Pb2Ge3 [R3m], at the lattice parameters of Sn2Ge3
functional: DFT-PBEsol
mean density of states in a window of roughly ±0.2 eV centred on EF: 0.148 states/eV per atom

Y4AsBiSb2 [Cmmm]
functional: optB88-vdW
mean density of states in a window of roughly ±0.2 eV centred on EF: 0.147 states/eV per atom

Pt6MoMg [P4/mmm]
functional: LDA (VWN)+SOC
mean density of states in a window of roughly ±0.2 eV centred on EF: 0.647 states/eV per atom

TaNiAl [Imma], on the lattice of TaAgAl
functional: HSEsol
mean density of states in a window of roughly ±0.2 eV centred on EF: 0.689 states/eV per atom

NbRuCu2 [P4/mmm]
functional: DFT (LDA)
mean density of states in a window of roughly ±0.2 eV centred on EF: 0.713 states/eV per atom
Fermi-surface average of vF: 3.447 10⁵ m/s

In2B3P5 [Imm2], at the lattice parameters of Ga2B3P5
functional: DFT-HSE06
mean density of states in a window of roughly ±0.2 eV centred on EF: 0.029 states/eV per atom

CoSn2 [I4/mcm], +2.4% uniaxial strain along [100]
functional: r2SCAN+SOC
mean density of states in a window of roughly ±0.2 eV centred on EF: 0.443 states/eV per atom
E_strained − E_unstrained: 6.145 meV atom⁻¹
uniaxial stress (tension positive): 4.533 GPa

Ca2Cu2SiGe [P-6m2]
functional: DFT-r2SCAN
remark: doubtful: it relaxed to a cell whose proportions differ from the given one's by over 8%
mean density of states in a window of roughly ±0.2 eV centred on EF: 0.718 states/eV per atom

IrTi2Si2 [Immm]
functional: DFT (LDA)
mean density of states in a window of roughly ±0.2 eV centred on EF: 0.774 states/eV per atom

Au2BaP4 [I4/mmm]
functional: DFT-r2SCAN
mean density of states in a window of roughly ±0.2 eV centred on EF: 0.346 states/eV per atom

Sc2TeSe [P-6m2], +4.5% uniaxial strain along [0001], other dimensions held
functional: DFT-r2SCAN
mean density of states in a window of roughly ±0.2 eV centred on EF: 0.756 states/eV per atom
Fermi-surface average of vF: 2.857 10⁵ m/s
unscreened plasma energy averaged over polarisation directions: 2.790 eV
in-plane Drude plasma frequency: 2.696 eV
intraband plasma frequency ωp (E ∥ c): 2.969 eV
ρ × λ (directional average): 21.58 10⁻¹⁶ Ω m²

ZnSi3 [P-6m2]
functional: HISS
mean density of states in a window of roughly ±0.2 eV centred on EF: 0.321 states/eV per atom
Fermi-surface average of vF: 12.64 10⁵ m/s

CrCa2O4 [I4/mmm]
functional: MVS
mean density of states in a window of roughly ±0.2 eV centred on EF: 0.346 states/eV per atom
degree of spin polarisation around EF: 100 %
max. atomic spin moment ms: 1.967 μ_B

Zn3La2Sc [P4/mmm]
functional: DFT-PBEsol
mean density of states in a window of roughly ±0.2 eV centred on EF: 0.976 states/eV per atom
G_Hill: 26.21 GPa
Hill Young's modulus EH: 68.58 GPa
stiffness matrix element C11: 74.04 GPa
stiffness matrix element C12: 46.75 GPa
stiffness matrix element C13: 53.34 GPa

MgSr2Ba [Fm-3m]
functional: DFT-r2SCAN
remark: doubtful
mean density of states in a window of roughly ±0.2 eV centred on EF: 0.789 states/eV per atom
Fermi-surface average of vF: 3.278 10⁵ m/s

AgGaSe2 (silver gallium diselenide) [Pmn21]
functional: DFT-HSE06
mean density of states in a window of roughly ±0.2 eV centred on EF: 0.016 states/eV per atom

NiBaPF [P4/nmm], +0.8% (001) biaxial strain
functional: r2SCAN+SOC
mean density of states in a window of roughly ±0.2 eV centred on EF: 0.372 states/eV per atom
E_strained − E_unstrained: 0.660 meV atom⁻¹
average in-plane normal stress (+ tensile, − compressive): 0.762 GPa

InHgPTe [R3m], +1.5% (10-10) biaxial strain
functional: DFT (LDA)
mean density of states in a window of roughly ±0.2 eV centred on EF: 0.042 states/eV per atom
E_strained − E_unstrained: 3.751 meV atom⁻¹
average in-plane normal stress (+ tensile, − compressive): 1.379 GPa

CuAl2-type NiTa2, -3% (001) biaxial strain
functional: r2SCAN+SOC
mean density of states in a window of roughly ±0.2 eV centred on EF: 0.952 states/eV per atom
E_strained − E_unstrained: 42.09 meV atom⁻¹
average in-plane normal stress (+ tensile, − compressive): -14.78 GPa

FeCd2 [Cmcm], on the lattice of FeZn2
functional: rMS-RPBEl
mean density of states in a window of roughly ±0.2 eV centred on EF: 0.330 states/eV per atom
degree of spin polarisation around EF: -23.58 %
max. atomic spin moment ms: 2.371 μ_B

CuPd2Y3 [P4/mmm]
functional: r2SCAN+SOC
mean density of states in a window of roughly ±0.2 eV centred on EF: 0.569 states/eV per atom

AlCuCoTi [Pmmm]
functional: HISS
mean density of states in a window of roughly ±0.2 eV centred on EF: 0.433 states/eV per atom
Fermi-surface average of vF: 5.002 10⁵ m/s

NiRu2Hf3 [P4/mmm]
functional: DFT-HSE06
mean density of states in a window of roughly ±0.2 eV centred on EF: 0.510 states/eV per atom

GaIn2Zr [I4/mmm], 1.5 GPa
functional: TPSS
mean density of states in a window of roughly ±0.2 eV centred on EF: 0.299 states/eV per atom
Fermi-surface average of vF: 7.262 10⁵ m/s